{"formula": "W substituting for Ti at the (131) twin boundary in C54 TiSi2", "case": "substituting for Ti 1.0 Å from the boundary plane, one solute atom per 0.73 nm², with a the shortest axis and c the longest", "xc": "r2SCAN", "remark": "not checked against measurements", "segregation energy from a substitutional site in bulk TiSi2 (negative if bound) [eV]": 0.28}